Calculated properties

## amorphous InGaZnO4 with a low mass density of 5.53 g cm⁻³, H atom (neighbours Zn at 1.75 Å (which has 4 O), In at 1.95 Å (5 O); nearest O at 2.62 and 2.65 Å) at interstitial H (charge -1; as H on metal; nearest metals Zn at 1.8 Å, In at 1.9 Å, Ga at 2.6 Å, Zn at 2.7 Å and Ga at 3.4 Å)
HSE06 on r2SCAN geometries results
remark: such values missed their lab check, which had only other elements; a learned potential made the glass; usually not the lowest form at this charge
quadrupole coupling C_Q of ²H: 0.063 MHz
field-gradient asymmetry η: 0.09